Q: What does r²SCAN give for monoclinic TcAgF5 [C2/c]?
A: The minimum technetium–fluorine bond distance d_min is 1.91 Å and the minimum silver–fluorine bond distance d_min is 2.32 Å.

Task: estimate the r²SCAN+rVV10 result for monoclinic GaNa3Se3 [P21/c].
Answer: minimum gallium–selenium bond distance d_min 2.36 Å and minimum sodium–selenium bond distance d_min 2.86 Å

Q: What does r²SCAN give for Mn2CoRh9 [P4/mmm]?
A: The minimum cobalt–rhodium bond distance d_min is 2.64 Å, the distance between nearest rhodium atoms is 2.64 Å and the minimum manganese–rhodium bond distance d_min is 2.67 Å.

Task: estimate the r²SCAN+rVV10 result for rhombohedral Tl2KAsCl6 [R-3].
Answer: minimum arsenic–chlorine bond distance d_min 2.50 Å, minimum potassium–chlorine bond distance d_min 3.02 Å and minimum thallium–chlorine bond distance d_min 3.21 Å